Simulation summary

| Formula | Symmetry | System | Theory | Remark | top zone-centre optical mode [cm^-1] | experimental value |
|---|---|---|---|---|---|---|
| CsKPdGe2 | P-6m2 | +2% biaxial strain in the (10-10) plane | LDA | without LO-TO splitting | 370 | - |
| Hg3STe2 | C2 | - | MACE-MPA-0 (machine-learned potential) | without LO-TO splitting | 312 | - |
| ruthenium germanide Ru<sub>3</sub>Ge<sub>2</sub> | P-3m1 | - | PET-MAD-S 1.6 (machine-learned potential) | without LO-TO splitting | 275 | - |
| Pb<sub>3</sub>CdS<sub>2</sub>Se<sub>2</sub> | R3m | - | PET-OMat-S (machine-learned potential) | without LO-TO splitting | 218 | - |
| Li-Pd-Sn compound LiPd<sub>2</sub>Sn | Fm-3m | - | PBEsol | without LO-TO splitting | 358 | - |
| Ni2Zn2Ge | P-3m1 | - | PBEsol | without LO-TO splitting | 275 | - |
| Rb2InH5 | I4mm | - | r2SCAN | without LO-TO splitting | 1609 | - |
| AlB<sub>3</sub>As<sub>4</sub> | R3m | at a pressure of 10 GPa | PET-MAD-S 1.6 (machine-learned potential) | without LO-TO splitting | 725 | - |
| diamond (C) | - | - | PBEsol | without LO-TO splitting | 1310 | highest zone-centre phonon 1332 cm⁻¹ (diamond, single crystal, T2g, Raman) |
| SrRu2GeAs | I4mm | - | r2SCAN | without LO-TO splitting | 278 | - |
| magnesium zirconium oxide Mg<sub>2</sub>Zr<sub>3</sub>O<sub>8</sub> | C2/m | - | SevenNet-0 (machine-learned potential) | without LO-TO splitting | 632 | - |
| titanium tin telluride TiSnTe | P4/nmm | - | PET-OMat-S (machine-learned potential) | without LO-TO splitting | 233 | - |
| ordered Ba<sub>0.8</sub>Ca<sub>0.2</sub>Te | I4/mmm | - | HSE06 | without LO-TO splitting | 165 | - |
| ordered Si<sub>0.5</sub>Ge<sub>0.125</sub>Sn<sub>0.375</sub> | R3m | -2% (0001) biaxial strain | r2SCAN | without LO-TO splitting | 450 | - |
| ThSe<sub>2</sub>Cl<sub>2</sub> | C2/m | -3% (001) biaxial strain | rVV10 | without LO-TO splitting | 269 | - |
| MgCd<sub>2</sub>S<sub>2</sub>Se | I-4m2 | +0.8% (001) biaxial strain | r2SCAN | without LO-TO splitting | 336 | - |
| cadmium titanium oxide Cd<sub>6</sub>TiO<sub>8</sub> | Fm-3m | - | SevenNet-0 (machine-learned potential) | without LO-TO splitting | 533 | - |
| Sb<sub>3</sub>GaP<sub>4</sub> | P3m1 | at the lattice parameters of In<sub>3</sub>GaP<sub>4</sub> | PBEsol | without LO-TO splitting | 344 | - |
| ordered Hf<sub>0.5</sub>Ti<sub>0.5</sub>Ge<sub>2</sub> | Amm2 | (001)-plane biaxial strain: +2.4%, cell clamped out of plane | PET-OMat-S (machine-learned potential) | without LO-TO splitting | 223 | - |
| NOIF4 | I4cm | at 3 GPa | rVV10 | without LO-TO splitting | 2149 | - |
| PtTeI2 | P21/m | - | rVV10 | without LO-TO splitting | 179 | - |
| ordered GaP<sub>0.5</sub>As<sub>0.25</sub>Sb<sub>0.25</sub> | P3m1 | - | PET-OMat-S (machine-learned potential) | without LO-TO splitting | 342 | - |
| Sn<sub>2</sub>HfS<sub>2</sub>Se<sub>4</sub> | P3m1 | - | rVV10 | without LO-TO splitting | 296 | - |
| YBiO2S | P3m1 | on the lattice of LaBiO2S | PET-OMAD-S (machine-learned potential) | without LO-TO splitting | 403 | - |